DFT results

As_In point defect close to the Al2O3/InAs(001) interface, In-terminated on the InAs side, 6.8 Å into the InAs from interface 1, the upper cation-terminated (001) face of InAs against Al2O3, at a site bonded to 4 As | r2SCAN (remark: one site in one model; shallow levels aren't counted) | lowest-energy charge state over the entire InAs bandgap: 2 e
aluminum (Fm-3m), unsupported nanowire of diameter 0.45 nm with its axis along [111], made, 7 atoms per period | r2SCAN | broken-bond fraction of the ideal bulk-truncated structure (bulk bonds ≤ 3.38 Å): 57 % | fraction of undercoordinated atoms in the ideal bulk-cut structure: 100 %